Compound  Symmetry  Functional  Result  experimental value
NiLuAs  P63/mmc  DFT-r2SCAN  crystal density 9.95 g/cm3; formation energy with respect to competing phases 51 meV per atom; cohesive energy per atom 5.03 eV/atom; density of states at the Fermi energy 0.38 per eV per atom  -
Li3MoO6  Cmc21  DFT-r2SCAN  crystal density 2.44 g/cm3; formation energy with respect to competing phases 82 meV per atom; cohesive energy per atom 4.62 eV/atom  -
indium(I) tetraiodoindate(III)  Pnna  r²SCAN+rVV10  crystal density 4.83 g/cm3; cohesive energy per atom 2.43 eV/atom  density 4.71 g/cm³ (298 K)
GaPt4Ba  Cmmm  DFT-r2SCAN  crystal density 14.18 g/cm3; formation energy with respect to competing phases -1 meV per atom; cohesive energy per atom 5.32 eV/atom; density of states at the Fermi energy 0.41 per eV per atom  -
KPtTl  P63/mmc  DFT-PBE  crystal density 7.73 g/cm3; cohesive energy per atom 2.90 eV/atom; density of states at the Fermi energy 0.40 per eV per atom  -
SrBaO2  R-3m  r²SCAN+rVV10  crystal density 5.64 g/cm3; formation energy with respect to competing phases 22 meV per atom; cohesive energy per atom 5.38 eV/atom  -
Pt9Ru3Cr4  I4/mmm  DFT-PBE  crystal density 16.17 g/cm3; formation energy with respect to competing phases 41 meV per atom; cohesive energy per atom 5.59 eV/atom; density of states at the Fermi energy 0.95 per eV per atom  -
TiMg2C2  P-3m1  r²SCANh  crystal density 2.96 g/cm3; formation energy with respect to competing phases 380 meV per atom  -
GaTcTi2  Fm-3m  DFT-r2SCAN  crystal density 7.23 g/cm3; cohesive energy per atom 5.15 eV/atom; density of states at the Fermi energy 0.43 per eV per atom  -
Cr2MnSbO8  Imm2  r²SCAN+U  crystal density 5.62 g/cm3; formation energy with respect to competing phases 13 meV per atom  -
CeNaCs2I6  Fm-3m  r²SCAN+U  crystal density 4.08 g/cm3; formation energy with respect to competing phases 9 meV per atom  -
Co2F7  P-1  r²SCAN+U  crystal density 3.75 g/cm3; formation energy with respect to competing phases 34 meV per atom  -
In2SrAs2  P63/mmc  DFT-r2SCAN  crystal density 5.44 g/cm3; formation energy with respect to competing phases -62 meV per atom; cohesive energy per atom 3.27 eV/atom; density of states at the Fermi energy 0.00 per eV per atom  -
SnSb2Te4  R-3m  DFT-PBE  crystal density 6.11 g/cm3; formation energy with respect to competing phases 0 meV per atom; cohesive energy per atom 2.78 eV/atom  density 6.493 g/cm³ (trigonal, calculated from lattice parameters)
P2H4Cl2  P-1  r²SCAN+D4  crystal density 1.72 g/cm3  -
SnKP  P63mc  DFT-PBE  crystal density 3.41 g/cm3; formation energy with respect to competing phases 16 meV per atom; cohesive energy per atom 2.87 eV/atom  -
Mo2HfB6  P6/mmm  DFT-PBE  crystal density 8.75 g/cm3; formation energy with respect to competing phases 98 meV per atom; cohesive energy per atom 6.82 eV/atom; density of states at the Fermi energy 0.39 per eV per atom  -
FeCu3Sr2Ba2O8  P-4m2  DFT-r2SCAN  crystal density 5.83 g/cm3; formation energy with respect to competing phases 33 meV per atom; cohesive energy per atom 4.93 eV/atom  -
InAuTh  P63mc  DFT-r2SCAN  crystal density 11.24 g/cm3; formation energy with respect to competing phases -68 meV per atom; cohesive energy per atom 4.62 eV/atom  -
lanthanum ytterbium oxide perovskite  -  DFT-r2SCAN  crystal density 8.10 g/cm3; formation energy with respect to competing phases -1 meV per atom; cohesive energy per atom 6.47 eV/atom  -
PtCs2P2  C2/m  DFT-r2SCAN  crystal density 4.92 g/cm3; formation energy with respect to competing phases 149 meV per atom; cohesive energy per atom 3.30 eV/atom; density of states at the Fermi energy 0.28 per eV per atom  -
TiFeLiO4  Imma  DFT-r2SCAN  crystal density 3.95 g/cm3; formation energy with respect to competing phases 49 meV per atom; cohesive energy per atom 5.68 eV/atom  -
Bi4O4TeCl  Cmmm  r²SCAN+rVV10  crystal density 8.99 g/cm3; formation energy with respect to competing phases 89 meV per atom; cohesive energy per atom 3.64 eV/atom; density of states at the Fermi energy 0.22 per eV per atom  -
Ho2Tl  P63/mmc  DFT-PBE  crystal density 10.54 g/cm3; formation energy with respect to competing phases 20 meV per atom; density of states at the Fermi energy 1.21 per eV per atom  -